Computed values

(110)-oriented Cu2HfSe3 surface (#12), thickness t = 7.5 Å by HLE16 -> calculated band gap 1.59 eV
Cr4Al (I4/m), (110) surface, 18.1 Å film by DFT-HSE06 -> calculated band gap 0.00 eV
PbMnBr4 (#10), atomically thin sheet, 1L by rVV10 -> calculated band gap 1.86 eV
Cs2SnCl4Br2 (#139) by HSEsol -> calculated band gap 3.42 eV
LaOCl (#129) by PBE0 -> calculated band gap 6.36 eV
(10-11)-oriented Cu2Sb3 surface (#167), thickness t = 8.4 Å by DFT-HSE06 -> calculated band gap 0.00 eV
(100)-oriented CsCuF3 surface (#140), thickness t = 6.5 Å by DFT-PBEsol -> calculated band gap 0.00 eV
Zr2PdH2 (I4/mmm), (100) surface, 7.9 Å film by HSE12s+SOC -> calculated band gap 0.00 eV
ScNb2B6 (#191) by r2SCAN+D3(BJ) -> calculated band gap 0.00 eV
Mg2Hg4S2Te3Se (#8) by DFT-HSE06 -> calculated band gap 0.48 eV
(10-10)-oriented LaAg2Zn surface (#166), thickness t = 7.9 Å by HSEsol+SOC -> calculated band gap 0.00 eV
Pt2Cu3 (#84) by r2SCAN+SOC -> calculated band gap 0.00 eV
Hf2Zr2S7Se (#8) by r2SCAN+D3(BJ) -> calculated band gap 1.12 eV
CsRb3Pb4Br12 (#229) by DD-r2SCANH -> calculated band gap 3.03 eV
Mg2ScSn3, (100) surface slab, thickness ≈ 9 Å, indexed as {110} in the underlying tetragonal cell, Cd substituted for the outermost Mg by DFT-PBEsol -> calculated band gap 0.00 eV
In2Al2PSb2As (#35) by GW (G₀W₀@r2SCAN) -> calculated band gap 1.00 eV
Pd4Au3In2 (C2/m) by DFT-HSE06 -> calculated band gap 0.00 eV
YTi2Ga2 (I4/mmm), (100) surface, 4.0 Å film by HISS -> calculated band gap 0.00 eV
(010)-oriented MgAl2GeO6 surface (#15), thickness t = 10.2 Å by DFT-PBEsol -> calculated band gap 2.17 eV
ScNbN2 (#194) by DFT-PBEsol -> calculated band gap 0.00 eV
ZnCu2Al2Te6 (#1) by DFT-r2SCAN -> calculated band gap 0.00 eV
La5RuTe4, (001) surface slab, around 10 Å in thickness, indices relative to the ordered structure's axes by DFT-PBEsol -> calculated band gap 0.00 eV
(001)-oriented MgSe2 surface (#12), thickness t = 9.7 Å by HISS+SOC -> calculated band gap 2.38 eV
Li4S3OH4 (Pm) by revM06 -> calculated band gap 5.65 eV